Task: estimate the ωB97M-V//ωB97X-D3(BJ) result for an intermediate of the gas-phase ligand exchange Pt(MeCp)(CH3)3 + Al(CH3)2Cl → Pt(MeCp)(CH3)2Cl + Al(CH3)3 (singlet, with both the old and the new bonds) (remark: not checked against measurements).
Answer: H(298 K) − ΣH(free reactants, 298 K) 41.5 kJ mol⁻¹